r2SCAN+rVV10 predicts that an O atom (bonded to C and Hf; one of 3 alike) of intact adsorbed Hf(OMe)4 on CH<sub>3</sub>-functionalized a-SiO<sub>2</sub> with 4.1 Si-CH<sub>3</sub> sites per nm² (adsorption density 0.69 nm⁻²) (remark: one small patch, and a learned potential made the glass) has a bond length O-C of 1.40 Å, a bond length O-Hf of 1.91 Å and a height above the adsorbate-free surface's top heavy atom of 0.0 Å.